Re(0001)/SiO2(101) [P41212] / r2SCAN+rVV10 / d_min (film–substrate): 2.08 angstrom / interfacial dipole energy: -2.00 eV
I4/mcm Mo5Si3(110) on I-42m Cu2CdSiTe4(110) / r2SCAN+rVV10 / d_min (film–substrate): 2.31 angstrom / interfacial dipole energy: -0.313 eV
P4/mmm CoPt(101) on Pnma SrCaSn(100) / r2SCAN+rVV10 / d_min (film–substrate): 2.67 angstrom / interfacial dipole energy: 3.20 eV
TiSi2(021) [Cmcm]/rhombohedral LaAlO3(11-20) / r2SCAN+rVV10 / d_min (film–substrate): 1.71 angstrom / interfacial dipole energy: 1.56 eV
P4/mmm TiAlN2(001) [rock salt (100)] on P63/mmc MoSe2(0001) / r2SCAN+rVV10 / d_min (film–substrate): 2.73 angstrom / interfacial dipole energy: -2.78 eV
Fm-3m Ir(100) on Fd-3m CoCr2O4(100) / r2SCAN+rVV10 / d_min (film–substrate): 1.99 angstrom / interfacial dipole energy: 0.811 eV
Fm-3m Cu(100) on Fm-3m ZrO2(111), fit 3 / r2SCAN+rVV10 / d_min (film–substrate): 2.12 angstrom / interfacial dipole energy: 0.721 eV
SmRh(100)/Gd3BiO3(20-1) / r2SCAN+rVV10 / d_min (film–substrate): 2.61 angstrom / interfacial dipole energy: -0.0616 eV
Pnma BaCeO3(101) on Fd-3m Si(100) / r2SCAN+rVV10 / d_min (film–substrate): 1.66 angstrom / interfacial dipole energy: -2.74 eV
Pm-3m NiAl(110) on Fm-3m Rb2Te(110) / r2SCAN+rVV10 / d_min (film–substrate): 2.75 angstrom / interfacial dipole energy: 3.00 eV
CuAl(11-2)/ScPdSb(110) / r2SCAN+rVV10 / d_min (film–substrate): 2.49 angstrom / interfacial dipole energy: 0.472 eV
MgAu(110)/NdRhO3(001) / r2SCAN+rVV10 / d_min (film–substrate): 1.90 angstrom / interfacial dipole energy: -0.241 eV
BaCu2O2(100)/Si2N2O(100) / r2SCAN+rVV10 / d_min (film–substrate): 1.92 angstrom
BaZrN2(001)/Ge(100) / r2SCAN+rVV10 / d_min (film–substrate): 2.00 angstrom / interfacial dipole energy: -4.68 eV
Ag(110)/AgAlO2(10-10) / r2SCAN+rVV10 / d_min (film–substrate): 2.33 angstrom / interfacial dipole energy: -0.310 eV
CuAl2(110)/Y2SiO5(11-1) / r2SCAN+rVV10 / d_min (film–substrate): 1.79 angstrom / interfacial dipole energy: 2.04 eV